## melt-quenched amorphous InGaZnO$_4$ (quench rate 3 K/ps), O atom (neighbours Ga at 1.90 Å (which has 4 O), Zn at 1.95 Å (4 O), In at 2.18 Å (5 O), In at 2.36 Å (6 O); 2.63 Å from the defect) at an O vacancy (charge 0; the missing O was bonded to 1 In, 1 Ga and 2 Zn; nearest metals Ga at 1.5 Å, Zn at 1.5 Å, In at 2.2 Å, Zn at 2.5 Å and Zn at 3.6 Å)
HSE06 on r2SCAN geometries results
remark: such values missed their lab check; a learned potential made the glass; the sign means little, as η is near 1
nuclear quadrupole coupling constant C_Q of ¹⁷O: 2.97 MHz
electric-field-gradient (EFG) asymmetry η: 0.91